Q: What does SevenNet-l3i5 (machine-learned potential) give for Sn at the As position (Sn_As) in tetragonal BaCu2As2 [#139] (1 in 10)?
A: The substitution energy is 0.3 eV.

Q: What does r²SCAN+rVV10 give for Sr at the Y position (Sr_Y) in monoclinic YSc2AlN4 [#10] (1 in 4) (remark: doubtful: it includes the strain energy of another functional's geometry)?
A: The substitution energy is 4.9 eV.

Q: What does DFT (PBEsol) give for Ge at the Ga position (Ge_Ga) in trigonal GaP [#156] (1 in 18) (remark: doubtful)?
A: The substitution energy is 1.4 eV.

Q: What does revPBE give for a substitutional B atom (B_Si) in diamond cubic Si [#227] (1 in 32)?
A: The substitution energy is 0.7 eV.

Q: What does DFT (PBEsol) give for Cd at the In position (Cd_In) in rhombohedral ScInZr2N4 [#160] (1 in 4)?
A: The substitution energy is 0.1 eV.

Q: What does r²SCAN+D3(BJ) give for I at the Se position (I_Se) (3-fold site) in orthorhombic Sb2Se3 [#62] (1 in 24)?
A: The substitution energy is 0.4 eV.

Task: estimate the DFT (PBEsol) result for W substituting for Ti in TiAl [P-6m2] (1 in 18).
Answer: substitution energy 0.2 eV

Task: estimate the PET-OMat-S (machine-learned potential) result for Bi at the Sn position (Bi_Sn) (site 2 of 2) in a sheet of Sn3SiS8 (1 in 6).
Answer: substitution energy 1.0 eV